Calculated properties

MgO(100)/Bi2Se3O10(11-1) interface | r2SCAN+rVV10 with HSE06 band edges (remark: this method missed its lab check) | CBO (MgO relative to Bi2Se3O10): 3.31 eV
Ge(110)/AlP(110) interface | r2SCAN+rVV10 with HSE06 band edges (remark: this method missed its lab check) | CBO (Ge relative to AlP): 0.30 eV